First-principles data

| Crystal | Symmetry | Case | Theory | Remark | Result |
|---|---|---|---|---|---|
| Ir$_6$FeCr | Pmma | - | DFT (r2SCAN) | not the ground state | lattice constant a 5.393 Å; lattice constant b 3.812 Å; lattice constant c 10.78 Å; density 18.91 g/cm³; mean distance to the nearest neighbour 2.678 Å; mean distance from Cr to its 12 nearest neighbours 2.690 Å |
| Ti$_2$ZrN$_4$ | Cmcm | point defect Se$_{\mathrm{N}}$ (next to 2 Ti and 2 Zr), 1 of 24 replaced | DFT (r2SCAN) | - | lattice constant a 2.985 Å; lattice constant b 9.847 Å; lattice constant c 10.26 Å; mean distance from the doped site to its 4 nearest neighbours 2.458 Å; change in volume per atom 3.766 % |
| Cs2NpBr6 | Fm-3m | S substituting for Br, 1 in 24 | DFT-PBEsol | not the ground state; doubtful: the cells may be in different spin or electronic states, so their differences needn't come from the stated change | lattice constant a 10.95 Å; change in volume per atom -0.387 % |
| Fe5Al8 | I-43m | Mo substituting for Al (12-fold site), 1 in 16 | DFT-PBEsol | - | lattice constant a 8.750 Å; mean distance from the doped site to its 12 nearest neighbours 2.625 Å; change in volume per atom 0.847 % |
| Mo$_3$WSe$_6$Te$_2$ | Cm | point defect Bi$_{\mathrm{Se}}$ (site 1 of 3), 1 of 12 replaced | r2SCAN+rVV10 | - | lattice constant a 6.743 Å; lattice constant b 27.14 Å; lattice constant c 3.376 Å; mean distance from the doped site to its 3 nearest neighbours 2.861 Å; change in volume per atom 1.523 % |
| Ba5B4O10F2 | C2/c | Ge substituting for B (site 2 of 2), 1 in 8 | hybrid DFT (HSE06) | - | lattice constant a 21.03 Å; lattice constant b 7.056 Å; lattice constant c 8.934 Å; mean distance from the doped site to its 3 nearest neighbours 1.781 Å; change in volume per atom 3.620 % |
| PdRb$_2$F$_5$ | P4/mmm | point defect Br$_{\mathrm{F}}$ (6-fold site), 1 of 20 replaced | DFT (r2SCAN) | - | lattice constant a 6.178 Å; lattice constant c 4.410 Å; mean distance from the doped site to its 2 nearest neighbours 2.451 Å; change in volume per atom 9.688 % |
| AlNbO4 | P2 | - | DFT (r2SCAN) | - | lattice constant a 5.922 Å; lattice constant b 5.336 Å; lattice constant c 9.623 Å |